Computed values

Q: What does LAK give for Ge3SeTe2(11-20) surface (P3m1, trigonal) (thickness t = 10.2 Å) (remark: doubtful: it includes the strain energy of another functional's geometry)?
A: The γ_surf is 0.3 J/m2.

Q: What does PBEsol give for a neutral Ti vacancy (11-fold site) in Ti5GaSi2 (I4/mcm) (32-atom cell, from the pure elements)?
A: The E_form is 3.0 eV.

Q: What does r2SCAN give for Zn7SSe6 (Imm2, orthorhombic)?
A: The a is 3.979 angstrom, the lattice parameter b is 27.86 angstrom and the c lattice constant is 5.621 angstrom.

Task: estimate the r2SCAN result for a neutral V_Sn center in Zr2Ni2Sn (P4_2/mnm, tetragonal) (40-atom cell, chemical potentials of the pure elements).
Answer: E_form 3.4 eV

Task: estimate the MS-PBEl result for V3Se2S2 (Cm) (remark: doubtful: the cells may be in different spin or electronic states, so their differences needn't come from the stated change).
Answer: magnetic moment per atom 0.3 μB/atom

Q: What does r2SCAN give for a neutral I vacancy (next to 4 Na and 2 Rb) in RbNa4I5 (C2/m) (30-atom cell)?
A: The total spin moment per cell is 1 μB and the largest atomic spin magnetic moment is 0.037 μB.

Q: What does PBEsol give for CsMgTlTe2 (C2/m)?
A: The formation enthalpy is -0.8 eV atom⁻¹.

Q: What does HISS give for TiIn7As5Sb3 (Cm, monoclinic) (pair in the close arrangement) (remark: doubtful: it includes the strain energy of another functional's geometry)?
A: The E(pair) − E(isolated defects) is 0.117 eV.